## fluorinated monoclinic HfO2(-111), with 18.3 F per nm², reaction Hf(hfac)2* + 2 F* → Hf vacancy + HfF2(hfac)2(g) at a top Hf atom (originally bonded to 6 F; already out on the surface, 6.3 Å from its lattice site), in a rebuilt form of the surface, 1.31 nm² cell
ωB97M-V//r2SCAN+rVV10 results
remark: not checked against measurements; crowded by its periodic images; the surface has many rebuilt forms, and lower ones may exist; the surface is metastable, as it has a lower form
energy change on desorption of the etch product: 3.57 eV

## (10-14) surface of MnCl2, reaction Mn(OH)* + Cl* → Mn vacancy + MnCl(OH)(g) at a top Mn atom (originally bonded to 5 Cl), 1.58 nm² surface cell
HSE06-D3(BJ)//r2SCAN+rVV10 results
remark: not checked against measurements
energy change on desorption of the etch product: 3.48 eV

## β-ZrF4(100) with one ZrF4 adunit, reaction Zr(NH2)2* + 2 F* → ZrF2(NH2)2(g) at the added Zr atom (originally bonded to 6 F), 1.54 nm² surface cell
RPBE//r2SCAN+rVV10 results
remark: not checked against measurements; a state may be metastable
energy change on desorption of the etch product: 0.59 eV

## fluorinated rutile SnO2(110), with 9.3 F per nm², reaction Sn(OCH3)4* → Sn vacancy + Sn(OCH3)4(g) at a top Sn atom (originally bonded to 5 O and 1 F), 1.29 nm² cell
r2SCAN+rVV10 results
remark: not checked against measurements; a state may be metastable; sensitive to the slab's thickness
energy change on desorption of the etch product: 3.78 eV

## Fe(110) slab with an adatom, reaction FeCl2(PMe3)* → FeCl2(PMe3)(g) at the added Fe atom (originally bonded to 4 Fe), 1.44 nm² surface cell
rev-vdW-DF2//r2SCAN+rVV10 results
remark: not checked against measurements; a ligand lies nearer to the terrace than to the adatom; a state may be metastable
energy change on desorption of the etch product: 3.89 eV

## fluorinated α-Al2O3(0001) with 10.2 F/nm², reaction Al(NH2)* + 2 F* → Al vacancy + AlF2(NH2)(g) at a top Al atom (originally bonded to 3 F and 3 O), rebuilt surface geometry, in-plane cell area 1.37 nm²
RPBE//r2SCAN+rVV10 results
remark: not checked against measurements; the surface has many rebuilt forms, and lower ones may exist
energy change on desorption of the etch product: 3.52 eV

## alpha-AlF3 (01-12) slab with one surplus AlF3 formula unit on the surface, reaction Al(OH)3* → Al(OH)3(g) at the added Al atom (originally bonded to 5 F), 1.92 nm² surface cell
RPBE//r2SCAN+rVV10 results
remark: not checked against measurements; a state is an ion pair, not a neutral adsorbed molecule
energy change on desorption of the etch product: 2.79 eV

## (01-12) GaF3 at the fivefold site, reaction Ga(SCH3)3* → Ga vacancy + Ga(SCH3)3(g) at a top Ga atom (originally bonded to 5 F), 2.01 nm² surface cell
r2SCAN+rVV10 results
remark: not checked against measurements; a state may be metastable
energy change on desorption of the etch product: 3.75 eV

## AgCl(100), reaction Ag(TMEDA)* + Cl* → Ag vacancy + AgCl(TMEDA)(g) (TMEDA = tetramethylethylenediamine) at a top Ag atom (originally bonded to 4 Cl), 1.81 nm² cell
rev-vdW-DF2//r2SCAN+rVV10 results
remark: not checked against measurements; the whole slab distorted, so it may not be the real surface
energy change on desorption of the etch product: 1.99 eV

## fluorinated MgO(111), with 13.1 F per nm², reaction Mg* + 2 F* → Mg vacancy + MgF2(g) at a top Mg atom (originally bonded to 3 O and 3 F), 1.22 nm² surface cell
rev-vdW-DF2//r2SCAN+rVV10 results
remark: not checked against measurements
energy change on desorption of the etch product: 6.29 eV

## six-coordinated surface site of ScF3(100), reaction Sc(TMEDA)* + 3 F* → Sc vacancy + ScF3(TMEDA)(g) (TMEDA = tetramethylethylenediamine) at a top Sc atom (originally bonded to 6 F), 1.62 nm² surface cell
HSE06-D3(BJ)//r2SCAN+rVV10 results
remark: not checked against measurements; includes a rearrangement of the surface; the vacancy's form may be peculiar to r2SCAN+rVV10
energy change on desorption of the etch product: 5.31 eV

## clean Y2O3(111), bixbyite (D5_3) structure, reaction YCl3(TMEDA)* + 3 H* (on O) → Y vacancy holding 3 H + YCl3(TMEDA)(g) (TMEDA = tetramethylethylenediamine) at a top Y atom (originally bonded to 5 O), 1.94 nm² surface cell
RPBE//r2SCAN+rVV10 results
remark: not checked against measurements; a state may be metastable
energy change on desorption of the etch product: 2.89 eV